DFT results

At the HSE06 level, yttrium at the carbon position (YC) in 4H-CSi (4H polytype, quasi-cubic (k) C site, charge +3, Y relaxed off the site, like an interstitial beside a vacancy) (remark: from a small supercell, whose images affect the defect strongly) shows an Y···Si contact distance for the 3rd to 4th closest of the Si atoms adjacent to Y or to its site before relaxation of 2.74 Å and a radial force constant for the 3rd to 4th shortest Y–Si contacts (counting Si atoms neighbouring Y or its unrelaxed site) of 6.3 eV/Å².